When ThInTe (P4/nmm) (on the lattice of ThBiTe) is calculated with DFT (PBEsol), the electronic DOS in a window of about ±0.2 eV centered on the Fermi energy is 0.586 states/eV per atom, the Voigt–Reuss–Hill shear modulus is 30.39 GPa, the Young's modulus (Voigt–Reuss–Hill average) is 77.08 GPa, the second-order elastic constant C11 is 89.17 GPa, the second-order elastic constant C12 is 53.93 GPa and the second-order elastic constant C13 is 35.76 GPa.
When CuAuO2 (R-3m) (at 6 GPa) is calculated with DFT (PBE), the electronic DOS in a window of about ±0.2 eV centered on the Fermi energy is 0.752 states/eV per atom, the average electron speed at the Fermi level is 2.854 10⁵ m/s, the spin polarisation in the vicinity of the Fermi level is 9.68 % and the largest local magnetic moment (spin contribution) is 0.563 Bohr magnetons.
We ran DFT (PBE) on Sn5Bi3 (R3m) and found that its electronic DOS in a window of about ±0.2 eV centered on the Fermi energy is 0.507 states/eV per atom.
When IrCu2 (P-3m1, No. 164) is calculated with DFT (PBE), the electronic DOS in a window of about ±0.2 eV centered on the Fermi energy is 0.697 states/eV per atom and the average electron speed at the Fermi level is 4.317 10⁵ m/s.